crystal & space group & case & functional & remark & substitution energy [eV] \\
\hline
trigonal HfTi$_{3}$Al$_{2}$ & P$\bar{3}$m1 & Nb substituting for Hf, 1 of 6 replaced & r2SCAN & - & 0.0 \\
monoclinic Ga$_{3}$PAsSb & Pm & Cd substituting for Ga (site 6 of 6), 1 of 12 replaced & MS2 & doubtful: it includes the strain energy of another functional's geometry & 1.0 \\
tetragonal Y$_{2}$RuAgC & P4/mmm & Pt substituting for Ag, 1 of 6 replaced & r2SCAN & - & -1.3 \\
monoclinic In$_{3}$AlP$_{2}$Sb$_{2}$ & Pm & Cd substituting for In (site 3 of 3), 1 of 12 replaced & SevenNet-0+D3(BJ) (machine-learned potential) & - & 0.1 \\